{"compound": "orthorhombic ordered ZnSe0.75Te0.25", "space_group": "Pmm2", "system": "V_Se (q = 0) (site 1 of 2), 32 atoms per supercell", "method": "SCAN+rVV10", "calculated widest gap near the Fermi level [eV]": 1.716, "calculated gap between filled and empty levels [eV]": 1.716}
{"compound": "tetragonal ordered Cd0.5Hg0.5Se0.5Te0.5", "space_group": "P-4m2", "system": "As_Te (next to 4 Hg), 1-in-8 replacement", "method": "DFT-PBEsol", "substitution energy [eV]": 0.9}
{"compound": "(10-10) trigonal BaFeH8Mg2 surface", "space_group": "P-3m1", "system": "11.7-Å-thick slab", "method": "PET-OMat-S (machine-learned potential)", "surface energy [J/m²]": 0.4}
{"compound": "Cs2N3Br", "space_group": "P4/mbm", "system": "(100) surface, 12.5 Å film", "method": "DFT-HSE06", "calculated band gap [eV]": 4.9}
{"compound": "tetragonal BeCN2", "space_group": "I-42d", "system": "As_N, 1-in-24 replacement", "method": "M11", "calculated widest gap near the Fermi level [eV]": 8.708, "calculated gap between filled and empty levels [eV]": 8.708}
{"compound": "Sr4Ga2SiGeN2", "space_group": "Pm", "method": "PET-OMat-S (machine-learned potential)", "formation energy [eV per atom]": -0.6}
{"compound": "monoclinic I2O2Sr2Zn", "space_group": "C2/m", "system": "Al_Zn, 1-in-6 replacement", "method": "DFT-HSE06", "calculated widest gap near the Fermi level [eV]": 1.861, "calculated gap between filled and empty levels [eV]": 1.470, "net spin moment of the cell [μB]": 1, "largest spin moment on one atom [μB]": 0.065}
{"compound": "orthorhombic B6Ge2Ir6Sn", "space_group": "Fmmm", "method": "DFT-r2SCAN", "density of states within about 0.4 eV of the Fermi level [states/eV per atom]": 0.340, "energy of mixing from Ir2GeB2 and Ir2SnB2 in the I4/mmm structure [meV/atom]": 10.24}
{"compound": "tetragonal Ir6RuV", "space_group": "P4/mmm", "method": "DFT-PBEsol", "density of states within about 0.4 eV of the Fermi level [states/eV per atom]": 0.911}
{"compound": "(010) monoclinic Cl2K surface", "space_group": "C2/m", "system": "6.5-Å-thick slab", "method": "DFT-r2SCAN", "electron affinity [eV]": 3.2}
{"compound": "trigonal ordered Cd0.25Zn0.75S0.75Se0.25", "space_group": "P3m1", "method": "DFT (LDA)", "calculated widest gap near the Fermi level [eV]": 0.494, "calculated gap between filled and empty levels [eV]": 0.494}
{"compound": "Pd2In", "space_group": "Pnma", "system": "(010) surface, 4.2 Å film", "method": "DFT-r2SCAN", "remark": "doubtful: the cells may differ in a second way, such as a distortion that only some of them made, so their differences needn't come from the stated change", "mean distance to the nearest neighbour [Å]": 2.706, "distance between the film's outermost nuclei [Å]": 2.519, "shortest distance between two atoms [Å]": 2.676}
{"compound": "InSiTe3", "space_group": "P-31m", "method": "B1WC", "calculated widest gap near the Fermi level [eV]": 1.176, "calculated gap between filled and empty levels [eV]": 1.176}
{"compound": "wurtz-stannite AgCd2GaS4", "system": "C_S (site 1 of 3), 1-in-16 replacement", "method": "DFT-r2SCAN", "net spin moment of the cell [μB]": 2}
{"compound": "(001) orthorhombic BNZr2 surface", "space_group": "Cmcm", "system": "4.8-Å-thick slab", "method": "DFT-PBEsol", "surface energy [J/m²]": 2.8}
{"compound": "CdB2GeO6", "space_group": "R-3", "method": "DFT-HSE06", "calculated widest gap near the Fermi level [eV]": 5.460, "calculated gap between filled and empty levels [eV]": 5.460}